Computed values

Within r2SCAN meta-GGA, Ca2NiSn2 in Pmmn, orthorhombic is found to have a Ca 3d projected DOS at the Fermi level (states/eV per Ca atom) of 0.32, a Ni 3d projected DOS at the Fermi level (states/eV per Ni atom) of 0.56, a Sn 5s projected DOS at the Fermi level (states/eV per Sn atom) of 0.027 and a Sn 5p projected DOS at the Fermi level (states/eV per Sn atom) of 0.47. Within HSE06 hybrid DFT, Rb2UCl6 in C2/m, monoclinic is found to have a calculated smallest valence-to-conduction band separation at the same k-point of 3.28 eV.